Calculated properties

pyrochlore Sm2Ti2O7 was studied in r2SCAN, where its heat of formation equals -3.60 eV per atom.
Within r2SCAN, ScTi3As2 in I4mm is found to have a hyperbolic window width ΔE of 0.00 eV, a metric chroma (C*) of 5, a CIE L* of 75, an a* (CIE 1976 L*a*b*) of 2, a CIE b* of 5 and a smallest eigenvalue of the plasma frequency tensor of 2.33 eV.
Within LDA, Cu2ZrSn in P63/mmc is found to have a net magnetization of 0.00 μB per atom.
HI in P-4 (element: I) was studied in r2SCAN+D4, where its principal EFG component Vzz at I equals 96.09 10²¹ V/m², its EFG asymmetry parameter η at I equals 0.17, its magnitude of e²Qq/h for ¹²⁷I equals 1598.5 MHz and its highest ¹²⁷I nuclear quadrupole resonance (NQR) frequency equals 476.7 MHz.